Computed values

Within PET-MAD-S 1.6 (machine-learned potential), Mo3InS3 (space group P63/m, hexagonal) is found to have a shear modulus (Hill average) of 15.01 GPa, a Young's modulus (Hill average) of 40.09 GPa, an elastic constant C11 of 41.79 GPa, an elastic constant C12 of 29.78 GPa, an elastic constant C13 of 14.59 GPa and an elastic constant C33 of 224.5 GPa.